crystal & symmetry & case & method & energy relative to the unstrained cell [meV/atom] & uniaxial stress, positive in tension [GPa] \\
\hline
rutile SnO$_2$ & P4$_2$/mnm & +1.5% axial strain in the [001] direction & rigid-ion Morse (force field) & 2.866 & 5.092 \\